DFT results

rVV10 predicts that BrHIY in P6_3mc (at 3 gigapascals) has a calculated min. direct gap of 3.136 eV.

optB88-vdW predicts that SrHfN2 (strontium hafnium nitride) in P4/nmm has a calculated min. direct gap of 1.612 eV.

HSE06 predicts that BrH4K5 in Immm has a calculated min. direct gap of 4.647 eV.

DD-RSH-CAM gives BiYF6 (bismuth yttrium fluoride) in Fm-3m a calculated min. direct gap of 10.13 eV.

HSE06 gives ordered Sc0.5Ga0.5N in Pmc2_1 (lattice parameters set to ScAlN2 values) a calculated min. direct gap of 2.706 eV.

PBEsol0 predicts that S4Se6Sn3Ti2 in P3m1 (lattice parameters set to Hf2Sn3S4Se6 values) has a calculated min. direct gap of 1.120 eV.

CAM-B3LYP predicts that Mg2S3Te2Zn3 in R3m (uniaxial [1-100] strain of +2%, laterally clamped) (remark: doubtful: the k-mesh, or the interpolation on it, may be too coarse) has a calculated min. direct gap of 4.793 eV.

HSE06 predicts that CdMg4S4Se in I-4m2 has a calculated min. direct gap of 3.597 eV.

HSE12s predicts that Pb5SSe2Te2 in R3m has a calculated min. direct gap of 0.802 eV and a hole effective mass m_h* harmonically averaged over directions of 0.141 m₀.

HSE12 gives LaAlTa2O8 (lanthanum aluminum tantalum oxide) in Imm2 a calculated min. direct gap of 5.195 eV.

LDA (VWN) predicts that ZnSnF6 in Fm-3m has a calculated min. direct gap of 3.435 eV.

HSE06 gives double perovskite Ba2LiO6Re a calculated min. direct gap of 3.194 eV.